Simulation summary

* Al₀.₅₂Zr₀.₂Si₀.₁₉Mg₀.₀₉O₁.₆₅ glass: r²SCAN with HSE06's shift (remark: a learned potential made the glass) calculated optical band gap (Tauc) 5.71 eV, index of refraction (n) for 633 nm light 1.749
* amorphous Ti37Nb33Ga30 oxide: r²SCAN with HSE06's shift (remark: a learned potential made the glass) calculated optical band gap (Tauc) 4.20 eV, index of refraction (n) for 633 nm light 2.198
* SnGeOx glass (Sn:Ge = 77:23): r²SCAN with HSE06's shift (remark: a learned potential made the glass) calculated optical band gap (Tauc) 2.40 eV, index of refraction (n) for 633 nm light 2.019
* amorphous Ge34Sb9Te36S21: r²SCAN with HSE06's shift (remark: a learned potential made the glass; this method failed a lab check: Tauc gap, between like materials) calculated optical band gap (Tauc) 0.757 eV